First-principles data

Ti solute atom in the Σ9 (114)/[1-10] symmetric tilt GB of face-centred cubic Ir, Γ = 1/1.25 atoms/nm²; GGA-PBEsol (remark: only its sign in r2SCAN was checked against measurements; the parted cell's thin grains changed as it relaxed); Rice-Wang change in cleavage work per impurity atom (negative when embrittling), impurity at its minimum-energy site on either cleaved surface -0.12 eV
amorphous Ga-Zn oxide (Ga:Zn = 1:2), Zn atom (bonded to 4 O at 1.93 to 2.09 Å) (the lower in coupling of 2 such), defect-free, quenched sample 7; r²SCAN with semicore states (remark: such values missed their lab check; a learned potential made the glass); C_Q(⁶⁷Zn) -17.3 MHz
Hf0.75Zr0.25O2 + 6.25 at.% La (cation basis), orthorhombic Pbca, antipolar, with 1.56% of O sites empty to balance the dopant charge, cell and ions relaxed to zero stress, single Hf23Zr7La2O63 SQS cell; r²SCAN (remark: not checked against measurements); smallest pseudocubic lattice constant 5.045 Å; intermediate-length cell edge in the pseudocubic setting 5.116 Å; largest pseudocubic lattice parameter 5.271 Å
zinc-blende GaSb (F-43m), vacancy of Ga, in its lowest form at each charge; HSE (remark: not checked against measurements); defect relaxation volume in charge state -3 at EF = E_VBM -20.6 Å3; relaxation volume at charge -3, Fermi level at the bottom of the conduction band -94.2 Å3; dΔE_f/dε for (001) in-plane biaxial strain (positive in tension), q = -3, εF = 0 at the VBM 80 meV/%; first derivative of the defect formation energy with respect to tensile strain, [110] uniaxial stress, q = -3, Fermi level pinned at the top of the valence band 39 meV/%
bare θ-TaN(0001), ending in Ta, O atom (in C6MoO6; bonded to C; one of 2 alike) of reacted Mo(CO)6 (split into C5MoO5 (on Ta) and CO (on Ta)), coverage 1.12 per nm²; PBEsol ΔSCF on r²SCAN+rVV10 geometries (remark: not checked against measurements; the surface is metastable, as it has a lower form; other products may be lower; a charge-transfer final state, so the main line may lie higher); O 1s XPS chemical shift (work function of the adsorbate-free surface added) from O bound to C in gas-phase molybdenum hexacarbonyl -1.98 eV
bare Cu(100), ordered monolayer of the amine C10H6F17N (R-NH2 → RNH2*, R = 1H,1H,2H,2H-perfluorodecyl), 2.25 molecules per nm², 1 per cell; BEEF-vdW on rev-vdW-DF2 geometries (remark: not checked against measurements); per-molecule reaction energy ΔEr (from the uncoated surface and gaseous reactant, ΔEr < 0 favorable) -1.33 eV; bare-surface work function Φ0 4.73 eV
amorphous Ga2O3, O atom (bonded to 3 Ga; 3.42 Å from the defect) at an O vacancy with one H 2.3 Å away (charge -1; as H on metal; the missing O was bonded to 3 Ga; the metals nearest to the vacant site are Ga at 1.0 Å, Ga at 1.7 Å, Ga at 3.0 Å, Ga at 3.5 Å and Ga at 3.6 Å); LAK on r²SCAN geometries (remark: such values missed their lab check; a learned potential made the glass; metals trap two of the electrons; includes a lasting rearrangement of the glass); nuclear quadrupole coupling constant C_Q of ¹⁷O 5.78 MHz
amorphous indium gallium zinc oxide with an atomic ratio of In:Ga:Zn = 10:1:1, O atom (neighbours Ga at 1.85 Å (which has 4 O), Zn at 2.07 Å (5 O), In at 2.12 Å (4 O); 3.01 Å from the defect) at an O vacancy (charge 0; the missing O was bonded to 3 In and 1 Ga; nearest metals Ga at 1.7 Å, In at 1.9 Å, In at 2.4 Å, In at 2.9 Å and In at 3.5 Å); LAK ΔSCF on r²SCAN geometries (remark: not checked against measurements; a learned potential made the glass); ΔBE(O 1s) relative to the O mean in the defect-free film 0.47 eV
the third intermediate in the aqueous cleavage of the Si-N bond of Si(NHSiH3)(NH2)2-NHSiH3 (a cluster model of silicon nitride) by HF with H3PO4, 3 further explicit waters, etchant at 1 mol/L, its parts already together, associative path; at this point: adduct; ωB97M-V/SMD//B3LYP-D4; Si–N(leaving group) Wiberg bond index 0.46; charge of the central Si in Knizia's intrinsic atomic orbital scheme 1.75 e; leaving-nitrogen IAO charge -0.93 e
conversion of the ring species cyclo[CH2CH2CH2CH2CH2CH]* to cyclo[CH2CH2CH2CH2CHCH]* with release of H* onto Pt(111); optB88-vdW//rev-vdW-DF2 (remark: the same calculation in rev-vdW-DF2 missed its lab check); Ea from the adsorbed reactant 0.87 eV
amorphous In-Zn-O with In:Zn = 5:1, O atom (bonded to 3 In and 1 Zn at 2.13 to 2.27 Å), pristine, quenched model 5; LAK on r²SCAN geometries (remark: such values missed their lab check; a learned potential made the glass); nuclear quadrupole coupling constant C_Q of ¹⁷O -2.72 MHz
alpha-GaN, Be–Cd complex (Be_{Ga}–Cd_{Ga}), energetically preferred configuration in each charge state; r²SCAN (remark: not checked against measurements); defect relaxation volume in charge state -1 at EF = E_VBM 1.1 Å3; relaxation volume at charge -1, Fermi level at the bottom of the conduction band -4.6 Å3; dΔE_f/dε for (001) in-plane biaxial strain (positive in tension), q = -1, εF = 0 at the VBM 28 meV/%; rate of change of the formation energy with uniaxial-stress tensile strain along [100], q = -1, Fermi energy at the valence band edge, lowest value over orientations -12 meV/%; maximum strain derivative of the defect formation energy over orientations, uniaxial tension along [100], charge state -1, Fermi level at the VBM 21 meV/%
pristine (10-10) surface of wurtzite ZnO, ordered monolayer of the amine C4H11N (R-NH2 → RNH2*, R = butyl); rev-vdW-DF2 (remark: not checked against measurements; a small difference, which magnifies errors); reaction energy per additional molecule as coverage goes from 2.98 to 3.98 nm⁻² (negative if favourable) -1.0 eV; reaction energy per additional molecule as coverage goes from 3.98 to 4.47 nm⁻² (negative if favourable) -0.8 eV
amorphous ZrO2 on amorphous Al2O3, Zr atom (bonded to 6 O at 2.07 to 2.29 Å; 2.1 Å from the defect's centre; 4.8 Å into the amorphous ZrO2 from the other interface) at an O vacancy (charge 0; 5.5 Å into the amorphous ZrO2 from the interface) in a stack; HSE06 ΔSCF (remark: atoms' shifts narrowly missed their lab check; one small model of the interface); ΔEB(Zr 3d) referenced to the average line position inside the a-ZrO2 layer without the defect -1.44 eV
clean ZrN(100), etch step *NH + HF(g) → F (on 1 Zr) + *NH-H (HF splitting its H-F bond; once the site has reacted with 1 HF), cell area 1.36 nm²; rev-vdW-DF2//r²SCAN+rVV10 (remark: not checked against measurements; a barrierless path may exist); reaction barrier with respect to the adsorbed reactant 0.94 eV; TS energy relative to separated reactants -0.25 eV; activation energy of the reverse reaction 1.63 eV
Sn_3 cluster on a 1T-HfS2 monolayer, unreacted on the surface; GGA-PBEsol (remark: the same calculation in r2SCAN+rVV10 missed its lab check); energy difference between heaped or upright and flat-lying structures (former minus latter) 0.65 eV
polar orthorhombic Hf0.25Zr0.75O2 (space group 29) with cation-site Ba at 3.12% and compensating O vacancies on 1.56% of the O sublattice, cell and ions relaxed to zero stress, single Zr24Hf7BaO63 SQS cell; HSE (remark: not checked against measurements); BH 195 GPa; Hill average of the shear modulus, μH 102 GPa
Br/Si(001)-(2×1), neutral In atom on Si's site, surface supercell of 2.36 nm²; r²SCAN+rVV10; average length of the bonds to the host lattice formed by indium in the topmost atomic plane 2.65 Å; average bond length between In in the second atomic layer and its host neighbors 2.57 Å; average In–host bond length, third atomic layer, between dimer rows 2.55 Å; average length of the In–host bonds in the third atomic layer, directly beneath a dimer row 2.55 Å; ⟨d(In–host)⟩, layer 4, between dimer rows 2.55 Å; mean In–host bond length in the fourth atomic layer (under a dimer row) 2.52 Å
HfZrO4 (Pc), Sc on Hf's site next to Ta on Hf's site, an ordered alloy, in its lowest form at each charge; HSE (remark: not checked against measurements); ε(−1/0) − Ev 4.84 eV; dε(0/-1)/dP, referenced to the VBM 15 meV/GPa; pressure coefficient of EC − ε(0/-1) -4 meV/GPa
HF-mediated Ga–N bond scission in the GaN model cluster GaCl2(H2O)-NH2 in water, 3 extra explicit H2O, [etchant] = 1 M, incoming ligand coordinates to the metal first; ωB97M-V/SMD//B3LYP-D4 (remark: this method missed its lab check; the metal has fewer neighbors than in many solids, so may react far more easily than its film; the metal may hold too few waters; ωB97M-V's barriers on metals are below measured ones); gas-phase electronic energy term in the Gibbs free energy barrier ΔG‡ at 25 °C 12.5 kJ mol⁻¹; continuum solvation term of the activation Gibbs energy ΔG‡ at 25 °C 48.8 kJ mol⁻¹; zero-point vibrational energy (ZPVE) contribution to the Gibbs energy of activation at 25 °C -13.7 kJ mol⁻¹; thermal correction to ΔH‡ at 25 °C (ZPE not included) 1.9 kJ mol⁻¹; contribution of the entropy of activation to ΔG‡ at 25 °C (−TΔS‡) -7.7 kJ mol⁻¹
intermediate in the aqueous cleavage of the Ti-O bond of TiF3-OSi(OH)3 (a cluster model of a silicate of Ti) by F⁻, 3 further explicit waters, etchant at 1 mol/L, a path on which the metal first binds the new group; at this point: with the bond whole and a new group other than water on the metal; B3LYP-D4/C-PCM; length of the Ti–O bond to the leaving group 2.411 Å
4H-SiC, complex formed by vanadium incorporated on the Si sublattice and an interstitial F atom, 4H polytype, charge -1, spin 1/2, on the hexagonal site of Si, about Cs symmetry, nucleus: Si with 4 C at 1.84 to 1.89 Å, 3.11 Å from the atom with the most spin, mean of 2 alike; r²SCAN on HSE06 geometries; atomic spin population (Voronoi partitioning) 0.005 electrons
Si-substituted BAs (F-43m, As-site dopant fraction 6.25%, dopant concentration 2.3×10²¹ cm⁻³), periodic dopants in charge state q = 0, undoped lattice parameters from r2SCAN, w/o SOC; r²SCAN (remark: not checked against measurements); doped-to-undoped band velocity ratio at the Fermi surface, corrected for supercell band folding 0.97; spectral weight of the unfolded band at the Fermi surface 90 %; Si-projected weight of the band at EF 5.9 %; wavefunction weight of the undoped band on the replaced atom at kF 3.5 %
an interstitial N2 molecule in amorphous Ga-Zn oxide (Ga:Zn = 1:1); r²SCAN (remark: a learned potential made the glass; not checked against measurements; a lower hop is often missed; one hop doesn't show how mobile it is); σ(min. single-hop Ea) over void-adjacent sites (N2 migration, q = 0) 0.39 eV